First-principles data

Within PW91, ordered CdS0.5Se0.5 [R3m] is found to have a volume of 27.9 Å3/atom. Within MACE-MPA-0 (machine-learned potential), Ti4AlSi3 [Pm] ((010) in-plane biaxial strain of -1.6%) is found to have a volume of 14.9 Å3/atom. SnSi2 [P3m1] was studied in rev-vdW-DF2, where its volume equals 25.4 Å3/atom. Within PBEsol, Ba2RuTaO6 [P4/mmm] (+3% biaxial strain in the (001) plane) is found to have a net spin moment of 0.13 μB/atom.